InGaZnO4 in the amorphous state, O atom (bonded to 2 In and 1 Ga; 3.74 Å from the defect) at interstitial H (charge -1; as H on metal; nearest metals Ga at 1.6 Å, In at 2.1 Å, In at 2.7 Å, Zn at 3.3 Å and In at 3.4 Å) by LAK on r2SCAN geometries (remark: such values missed their lab check; a learned potential made the glass; usually not the lowest form at this charge) => oxygen-17 quadrupolar coupling C_Q 5.28 MHz